First-principles data

Compound  Symmetry  Case  Theory  Remark  Surface formation energy [J m-2]
zirconium ditelluride (ZrTe2)  C2/m, monoclinic  (010) facet, 5.8 Å thin film  r²SCAN  -  0.88
scandium aluminate (ScAlO3)  P21/m, monoclinic  (010) facet, 11.3 Å thin film  rigid-ion Morse (force field)  -  1.92
(110)-oriented In4Ti5 surface  I4/mmm, tetragonal  14.3 Å thin film  HSE06  doubtful: it includes the strain energy of another functional's geometry  1.77
(100)-oriented InIr2U2 surface  P4/mbm, tetragonal  11.4 Å thin film  rVV10  -  1.84
(11-20)-oriented ZnCd2Se3 surface  P3m1, trigonal  8.4 Å thin film  PBEsol  -  0.32
(001)-oriented orthorhombic perovskite GaYO3 surface  -  10.5 Å thin film  r2SCAN+D3(BJ)  -  1.82
(010)-oriented ordered Cd0.5Zn0.5O surface  Pna21, orthorhombic  10.3 Å thin film  LDA  doubtful: it includes the strain energy of another functional's geometry  1.08
LiTaCoGa  F-43m  (110) surface, 10.3 Å film  WC  doubtful: it includes the strain energy of another functional's geometry  2.18
zirconium monogermanide (ZrGe)  Pnma, orthorhombic  (110) facet, 3.4 Å thin film  HSE06  doubtful: it includes the strain energy of another functional's geometry  1.64
(100)-oriented Mg2SrO3 surface  Immm, orthorhombic  5.0 Å thin film  MACE-MPA-0 (machine-learned potential)  -  1.40
(10-10)-oriented CuMgP surface  P63mc, hexagonal  6.8 Å thin film  PET-OMat-S (machine-learned potential)  -  1.10
BaSr2O3  Immm  (100) surface, 5.5 Å film  rigid-ion Morse (force field)  -  1.06
(11-20)-oriented Ni2CoV2Si4 surface  P3m1, trigonal  7.5 Å thin film  PBEsol  -  1.98
(100)-oriented Mn2V6Ti surface  C2/m, monoclinic  17.6 Å thin film  LDA  doubtful: it includes the strain energy of another functional's geometry  3.53
(110)-oriented Zn2ZrSc surface  P4/mmm, tetragonal  6.9 Å thin film  BLYP  -  1.25
SrPdNiSb2  P4/nmm  (100) surface, 6.8 Å film  r²SCAN  -  0.78